First-principles data

Ru-Co-Al compound Ru3CoAl4, (100) slab, ≈8-Å-thick layer, film plane {110} in the underlying cubic frame, outermost Al exchanged for Ni by DFT (PBEsol) (remark: doubtful) → average DOS within approximately ±0.2 eV of the Fermi level 1.423 states/eV per atom, degree of spin polarisation around E_F 0.53 %, maximum local spin moment 1.470 μB
Hf-Au compound HfAu5 (space group Cmmm, #65), (010) slab, slab thickness = 18.1 Å by r2SCAN meta-GGA → average DOS within approximately ±0.2 eV of the Fermi level 0.440 states/eV per atom
Ir-Ni compound Ir2Ni (space group Pnma, #62), (001) slab, slab thickness = 15.8 Å by DFT (PBEsol) → average DOS within approximately ±0.2 eV of the Fermi level 1.518 states/eV per atom
Sc2GeSe (space group R-3m, #166) by HSE06 hybrid DFT → average DOS within approximately ±0.2 eV of the Fermi level 0.141 states/eV per atom
Ti3Pd3Ge2Si, (10-10) slab, roughly 11 angstroms thick, using the ordered phase's crystallographic axes, outermost germanium atoms replaced by platinum by r2SCAN meta-GGA → average DOS within approximately ±0.2 eV of the Fermi level 0.748 states/eV per atom, degree of spin polarisation around E_F 44.91 %, maximum local spin moment 0.903 μB
Co-Pt-Ni compound Co2Pt5Ni3 (space group C2/m, #12), (100) slab, slab thickness = 16.3 Å by DFT (PBEsol) → average DOS within approximately ±0.2 eV of the Fermi level 1.325 states/eV per atom, degree of spin polarisation around E_F -59.66 %, maximum local spin moment 2.034 μB
palladium bromide (PdBr3) (space group C2/m, #12), free-standing 2D crystal, 2L by optB88-vdW (remark: doubtful: the cells may differ in a second way, such as a distortion that only some of them made, so their differences needn't come from the stated change) → average DOS within approximately ±0.2 eV of the Fermi level 1.065 states/eV per atom
Ta-Fe-Ga compound Ta2Fe3Ga (space group P63/mmc, #194), (10-10) slab, slab thickness = 4.2 Å by DFT (PBEsol) → average DOS within approximately ±0.2 eV of the Fermi level 1.332 states/eV per atom, degree of spin polarisation around E_F -16.52 %, maximum local spin moment 2.171 μB
magnesium copper nickel germanide (Mg2CuNiGe2), (010) slab, film thickness ca. 12 Å, Miller indices {001} in the underlying tetragonal lattice, Zn substitution at the outermost Mg positions by HSE06 hybrid DFT → average DOS within approximately ±0.2 eV of the Fermi level 0.363 states/eV per atom
Y-Sc-Al compound YSc2Al6 (space group P6/mmm, #191), (10-10) slab, slab thickness = 13.4 Å by SG4 → average DOS within approximately ±0.2 eV of the Fermi level 0.551 states/eV per atom
strontium niobium oxide (Sr2NbO4) (space group I4/mmm, #139), (100) slab, slab thickness = 10.0 Å by r2SCAN meta-GGA → average DOS within approximately ±0.2 eV of the Fermi level 0.382 states/eV per atom
Ta-Nb-Mo compound TaNbMo2 (space group Cmm2, #35), (100) slab, slab thickness = 9.5 Å by HSE06 hybrid DFT → average DOS within approximately ±0.2 eV of the Fermi level 0.763 states/eV per atom
Nb-Ni compound NbNi4 (space group Imma, #74), (001) slab, slab thickness = 6.1 Å by HSE06 hybrid DFT → average DOS within approximately ±0.2 eV of the Fermi level 0.753 states/eV per atom
Hf-Mn-Rh compound Hf2MnRh (space group Fm-3m, #225), (110) slab, slab thickness = 11.2 Å by HSE06 hybrid DFT → average DOS within approximately ±0.2 eV of the Fermi level 0.304 states/eV per atom, degree of spin polarisation around E_F -7.50 %, maximum local spin moment 3.960 μB
Au-Ag-In compound Au4Ag3In2 (space group C2/m, #12), (100) slab, slab thickness = 8.8 Å by r2SCAN meta-GGA (remark: doubtful) → average DOS within approximately ±0.2 eV of the Fermi level 0.304 states/eV per atom
hafnium sulfide (Hf2S3), (010) slab, roughly 11 Å in thickness, outermost S sites occupied by Te by HSE06 hybrid DFT → average DOS within approximately ±0.2 eV of the Fermi level 0.274 states/eV per atom
lithium iron oxide (LiFeO3) (space group Pnna, #52), (100) slab, slab thickness = 9.5 Å by DFT (PBEsol) (remark: not the ground state) → average DOS within approximately ±0.2 eV of the Fermi level 0.241 states/eV per atom, degree of spin polarisation around E_F -92.83 %, maximum local spin moment 1.937 μB
Ta-Nb-W compound Ta3Nb2W5 (space group P2/m, #10), (110) slab, slab thickness = 9.5 Å by r2SCAN+SOC (remark: doubtful) → average DOS within approximately ±0.2 eV of the Fermi level 0.776 states/eV per atom
BaVS3 (space group C2221) by HSE06 hybrid DFT → average DOS within approximately ±0.2 eV of the Fermi level 0.054 states/eV per atom, degree of spin polarisation around E_F 98.39 %, maximum local spin moment 1.175 μB
Ca-Pt-Au compound Ca6Pt5Au (space group Immm, #71), (001) slab, slab thickness = 7.3 Å by DFT (PBEsol) (remark: doubtful) → average DOS within approximately ±0.2 eV of the Fermi level 0.296 states/eV per atom
Co-Pd-Ni compound Co2Pd2Ni5 (space group C2/m, #12), (100) slab, slab thickness = 15.4 Å by DFT (PBEsol) → average DOS within approximately ±0.2 eV of the Fermi level 1.335 states/eV per atom, degree of spin polarisation around E_F -76.59 %, maximum local spin moment 2.102 μB
Ir-Al compound IrAl3 (space group Cmcm, #63) by DFT-LDA → average DOS within approximately ±0.2 eV of the Fermi level 0.223 states/eV per atom
calcium manganese antimonide (CaMnSb2) (space group P4/nmm, #129), (101) slab, slab thickness = 7.9 Å by DFT (PBEsol) (remark: not the ground state) → average DOS within approximately ±0.2 eV of the Fermi level 0.570 states/eV per atom, degree of spin polarisation around E_F 14.88 %, maximum local spin moment 2.449 μB
Ir-Co compound IrCo8 (space group I4/mmm, #139), (001) slab, slab thickness = 7.0 Å by r2SCAN meta-GGA → average DOS within approximately ±0.2 eV of the Fermi level 0.746 states/eV per atom, degree of spin polarisation around E_F -62.85 %, maximum local spin moment 2.061 μB